According to ωB97X-D3(BJ), the first-order saddle point on the gas-phase protolysis pathway from AlH(C₂H₅)₂ + H₂ to AlH₂(C₂H₅) + C₂H₆ (on the singlet surface) has a Al-C distance (breaking bond) of 2.13 Å, a Al-C Mayer bond order (breaking bond) of 0.65, a H-H distance (breaking bond) of 1.04 Å, a H-H Mayer bond order (breaking bond) of 0.41, a Al-H distance (forming bond) of 1.76 Å and a Al-H Mayer bond order (forming bond) of 0.47.
At the ωB97X-D3(BJ) level, the gas-phase protolysis AlH(CH3)2 + (CH3)2NNH2 → AlH(CH3N(CH3)NH)(CH3) + CH4 shows a Al-C distance (reacting bond in the first reactant) of 1.95 Å, a Al-C Mayer bond order (reacting bond in the first reactant) of 1.06, a Hirshfeld charge on the Al in the first reactant of 0.55 e, a H-N distance (reacting bond in the second reactant) of 1.01 Å and a H-N Mayer bond order (reacting bond in the second reactant) of 0.99.
According to ωB97X-D3(BJ), the reactant complex of the gas-phase ligand exchange Ni(CH2CHCH2)Cp + Al(N(CH3)2)3 → Ni(N(CH3)2)Cp + Al(CH2CHCH2)(N(CH3)2)2 (singlet) has a Al-C distance (bond that the reaction forms) of 3.88 Å and a Al-C Mayer bond order (bond that the reaction forms) of 0.00.
According to ωB97X-D3(BJ), an intermediate of the gas-phase ligand exchange Rh(EtCp)(cod) + AlH3 → RhH(cod) + AlH2(EtCp) (singlet, with both the old and the new bonds; cod: 1,5-cyclooctadiene) has a Al-C distance (bond that the reaction forms) of 2.12 Å and a Al-C Mayer bond order (bond that the reaction forms) of 0.86.
According to ωB97X-D3(BJ), the reactant complex of the gas-phase ligand exchange PtH2(MeCp)(CH3) + AlH3 → PtH3(MeCp) + AlH2(CH3) (calculated as a singlet) has a Al-C distance (bond that the reaction forms) of 3.08 Å and a Al-C Mayer bond order (bond that the reaction forms) of 0.04.